Compound  Space group  System  Method  Mean nearest-neighbor separation [Å]  Height difference between the highest and lowest nuclei in the film [Å]  Minimum atomic pair distance r_min [Å]
C1 N2 Ti3(001) slab  Immm  film 13.6 angstroms in thickness  DFT (PBE)  2.086  11.99  2.019